First-principles data

substitutional S on the N site at the 180° domain wall lying in the (112̄0) plane of wurtzite AlN, a-plane (armchair) inversion domain boundary, q = +1, one defect in every 107 Å² of boundary, no bowing during motion
functional: r2SCAN+rVV10
remark: not checked against measurements
total barrier to moving the same area of domain wall with no defect present: 2.042 eV

Y_Hf–V_O complex at the 180° (100) domain wall in orthorhombic Pca2_1 Hf₀.₅Zr₀.₅O₂, with the tetragonal pattern reversed and the polar layers in register, cations ordered in planes that alternate along c, charge +1, defect at (0, 0, 0) and (-0.25, -0.25, -0.25) of the non-polar parent's cell, 3-fold O site, one defect per 51 Å² of wall, wall moving with oxygen crossing the cation plane
functional: PBEsol on r2SCAN+rVV10 geometries
remark: not checked against measurements
total barrier to moving the same area of domain wall with no defect present: 0.116 eV